Calculated properties

Mo1 O4 Sn1 [#109] by DFT-PBEsol (remark: not the ground state) -> isotropic aggregate V_S 3.707 km/s, Θ_D (elastic) 543.5 K
Au8 Sn1 [#139] by DFT-HSE06 -> electronic density of states near the Fermi level (within about 0.2 eV) 0.238 states/eV per atom
Ni2 Ta1 Te3, palladium incorporated on the nickel sublattice (9-fold site) in a sheet, 1 in 12 by DFT-r2SCAN (remark: doubtful: the result may have an error that comes from the set-up or the analysis) -> vacuum work function 4.7 eV
Ag1 Ba1 Ga1 Mg1 [#160] by PET-OMAD-S (machine-learned potential) -> atomic volume 28 Å³/atom
Ba1 P2 Pt2 [#139], neutral vacancy on the barium sublattice, 25-atom cell by DFT-HSE06 -> electronic density of states near the Fermi level (within about 0.4 eV) 0.222 states/eV per atom
hexagonal perovskite Ba5Nb4O15, calcium incorporated on the niobium sublattice (3-fold site), 1 in 4 by LDA+U -> net μ_spin per cell 3 Bohr magnetons, maximum atom-resolved spin moment 0.952 Bohr magnetons
CaLaNi4Ge2 [P-6m2], neutral Ca-on-La antisite, 32-atom cell by DFT-r2SCAN -> electronic density of states near the Fermi level (within about 0.4 eV) 0.578 states/eV per atom
La1 Pd1 Sn2 [#63], (001) facet, 9.3 Å film by DFT-HSE06 -> electronic density of states near the Fermi level (within about 0.2 eV) 0.433 states/eV per atom
BiTe [P-3m1], Y substituting for Bi (site 3 of 3), 1 in 18 by DFT-r2SCAN -> calculated E_gap (HOMO-LUMO) 0.000 eV
NbRh [P4/mmm], Ta substituting for Rh, 1 in 16 by r²SCAN+SOC (remark: doubtful: it includes the strain energy of another functional's geometry) -> ΔE_sub 1.3 eV
low-temperature orthorhombic La2NiO4, lead incorporated on the lanthanum sublattice, 25% Pb by PBEsol+DMFT -> max. long-lived d moment (PM state) 1.424 Bohr magnetons, largest instantaneous d-electron local moment 1.654 Bohr magnetons
Au2 Bi1 Sn1 [#187], (11-20) facet, 4.5 Å film by DFT-HSE06 (remark: doubtful) -> vacuum work function 4.2 eV
Ba4 Bi2 O1 [#107] by HISS -> calculated direct band gap 1.288 eV
Ge2SeTe [R3m], (11-20) surface, 8.2 Å film by DFT-PBEsol -> calculated direct band gap 0.695 eV
Ir1 Rh4 [#87], (110) facet, 4.2 Å film by DFT-r2SCAN -> electronic density of states near the Fermi level (within about 0.2 eV) 2.083 states/eV per atom
Ag2 Al1 Ga1 Te4 [#7] by DFT (LDA) -> electronic density of states near the Fermi level (within about 0.4 eV) 0.144 states/eV per atom
Pt1 S2 Sn1 Te2 [#6], neutral tellurium interstitial, 24-atom cell, from the pure elements by r²SCAN+D3(BJ) -> formation enthalpy 2.2 eV
Ni2 Sb1 Zr2 [#127], (100) facet, 10.2 Å film by HSEsol -> electronic density of states near the Fermi level (within about 0.2 eV) 0.439 states/eV per atom
Al5 Cu1 La1 Mo1 [#5] by DFT-r2SCAN -> calculated energy gap 0.0 eV
Ir1 Rh1 Si1 Zn1 [#216], (110) facet, 10.4 Å film by r²SCAN+D3(BJ)+SOC -> electronic density of states near the Fermi level (within about 0.2 eV) 0.365 states/eV per atom
LN-type zinc metatitanate, tantalum incorporated on the titanium sublattice, 1 in 14 by r²SCAN+D3(BJ) -> ΔE_sub 1.5 eV
Ba1 Ca1 O4 Sr2 [#123] by HSE12 -> directional harmonic mean hole mass ⟨1/m_h*⟩⁻¹ 0.796 m_e
hafnium trisulphide [#11], germanium incorporated on the sulfur sublattice (site 3 of 3), 1 in 24 by r²SCAN+D3(BJ) -> lattice parameter a 5.124 Å, cell length b 3.594 Å, lattice parameter c 8.982 Å, average of the 4 shortest interatomic distances from the doping site 2.799 Å, ΔV_atom/V_atom 0.800 %
Ni7 Sn1 [#225], neutral interstitial nitrogen, 32-atom cell by DFT-PBEsol -> electronic density of states near the Fermi level (within about 0.4 eV) 1.288 states/eV per atom, spin polarisation near the Fermi level -27.15 %, net μ_spin per cell 6.805 Bohr magnetons, maximum atom-resolved spin moment 0.568 Bohr magnetons
Mg6 Pd1 Rh2 [#164], (0001) facet, 16.9 Å film by DFT-HSE06 -> vacuum work function 3.2 eV
Al6 As1 Sb5 [#25], neutral antisite arsenic on the aluminum sublattice (site 4 of 4), 48-atom cell by DD-RSH-CAM -> calculated widest gap in the density of states around E_F 1.386 eV, calculated E_gap (HOMO-LUMO) 1.386 eV
ordered BeSe0.5Te0.5 [#122] by r²SCAN-L (remark: doubtful: it includes the strain energy of another functional's geometry) -> formation energy -0.6 eV atom⁻¹
Ga1 Ge1 Pt2 Sr1 [#129], (100) facet, 4.3 Å film by DFT-PBEsol (remark: doubtful) -> vacuum work function 3.2 eV
Fe3 Ni1 [#223], platinum incorporated on the nickel sublattice, 12.5% Pt by DFT-r2SCAN -> lattice parameter a 4.560 Å, average of the 12 shortest interatomic distances from the doping site 2.602 Å, ΔV_atom/V_atom 1.637 %
Cr1 Ir2 Rh1 [#119] by DFT-PBEsol -> electronic density of states near the Fermi level (within about 0.2 eV) 0.912 states/eV per atom, mean Fermi speed 4.386 10⁵ m/s, spin polarisation near the Fermi level 22.37 %, Voigt–Reuss–Hill shear modulus 207.4 GPa, Hill Young's modulus E_H 512.8 GPa, elastic stiffness constant C11 519.6 GPa
Ge6 Ir7 Y4 [#229], neutral iridium interstitial, 34-atom cell, from the pure elements by DFT-HSE06 (remark: doubtful: it includes the strain energy of another functional's geometry) -> formation enthalpy 3.7 eV
CsYIn2Cl6 [R3], neutral In vacancy (site 1 of 2), 30-atom cell by BLYP (remark: doubtful: the moment doesn't fit the electron count, so bands are partly filled on this k-mesh) -> net μ_spin per cell 0.825 Bohr magnetons, maximum atom-resolved spin moment 0.352 Bohr magnetons